Calculated properties

With PBEsol, we obtain for a 2D sheet of SnGeSb4Te2Se6 an energy of mixing from SnGeSb4Te8 and SnGeSb4Se8 as such sheets of 21.74 meV/atom.